{"compound": "rhombohedral Sc2CO", "space_group": "#166", "system": "neutral vacant C site (Vac_C), 28-atom simulation cell, with respect to the elemental phases", "method": "SevenNet-0 (machine-learned potential)", "formation energy [eV]": 1.75}
{"compound": "YSc3AlN5", "space_group": "R3m", "system": "neutral N interstitial, 30-atom cell, from the pure elements", "method": "DFT (PBE)", "formation energy [eV]": 2.69}
{"compound": "trigonal GaAl2PAs2", "space_group": "#156", "system": "neutral vacant Ga site (Vac_Ga), 24-atom simulation cell, with respect to the elemental phases", "method": "SevenNet-0 (machine-learned potential)", "formation energy [eV]": 2.26}
{"compound": "rhombohedral HfSiC2", "space_group": "#160", "system": "neutral Si self-interstitial (Si_i), 28-atom simulation cell, with respect to the elemental phases", "method": "MACE-MPA-0 (machine-learned potential)", "formation energy [eV]": -2.09}